Calculated properties

Compound & Symmetry & Method & V/N [Å³/atom] \\
\hline
Bi$_4$AsO$_4$I & C2/m & r2SCAN & 20.4 \\